r2SCAN predicts that LaRhSi3 [I4mm, no. 107] has an electrons per atom (filled shells, La 5d) of 2.3, a band centre from the Fermi level (filled shells, La 5d) of -3.32 eV, an electrons per atom (filled shells, La 4f) of 0.2, a band centre from the Fermi level (filled shells, La 4f) of -1.97 eV, an electrons per atom (filled shells, Rh 4d) of 8.4 and a band centre from the Fermi level (filled shells, Rh 4d) of -3.48 eV.
r2SCAN gives Sr3Pd2 [P4/mbm] a field gradient Vzz (Pd) of -7.19 ×10²¹ V/m², a field gradient's asymmetry (Pd) of 0.44, a quadrupole coupling size (Pd) of 115 MHz and a highest NQR line (Pd) of 33.2 MHz.
HSE06 predicts that NaSn2 [C2/m] has a calculated least direct gap of 0.45 eV, a calculated band gap with spin-orbit coupling of 0.15 eV and a calculated least direct gap with spin-orbit coupling of 0.42 eV.
HSE06 predicts that Cs3Rb3MgF8 [R-3m, no. 166] has a calculated band gap of 6.32 eV.
r2SCAN+rVV10 shifted to the HSE06 gap gives RbGeIBr2 [P21/m, no. 11] an onset of direct absorption at 1 per μm of 3.46 eV, a calculated onset above band gap of 0.11 eV, an onset of direct absorption at 10 per μm of 3.65 eV, a direct absorption at 589 nm of 0.00 per μm and an efficiency of an ideal solar cell 0.5 μm thick by direct absorption of 1.3 %.
r2SCAN predicts that PbLa2S4 [I-42d] has a mean Bader basin volume (Pb) of 22.8 Å³, a mean Bader basin volume (La) of 20.7 Å³ and a mean Bader basin volume (S) of 26.8 Å³.
r2SCAN gives La2Pd4Au2Ge [I4/mmm, no. 139] a plasma frequency of 4.36 eV, a rms Fermi velocity of 6.14 ×10⁵ m/s, a resistivity times mean free path of 17.0 ×10⁻¹⁶ Ω m², a lowest plasma frequency of 3.75 eV, a highest plasma frequency of 5.38 eV and a resistivity times mean free path along best axis of 12.6 ×10⁻¹⁶ Ω m².
r2SCAN predicts that BaIn5 [Cmmm] has a colour CIELAB (L*) of 90, a colour CIELAB (a*) of -1, a colour CIELAB (b*) of 4 and a colour CIELAB (C*) of 4.